Computed values

* Rh2WIn (space group P4/mmm): r2SCAN meta-GGA bulk elastic modulus 221 GPa
* SrBiGaO4 (space group Cmcm): r2SCAN meta-GGA bulk elastic modulus 84 GPa
* BaMg7Al5 (space group Imm2): r2SCAN meta-GGA bulk elastic modulus 49 GPa
* Sr2NiCuP2 (space group P-6m2): r2SCAN meta-GGA bulk elastic modulus 78 GPa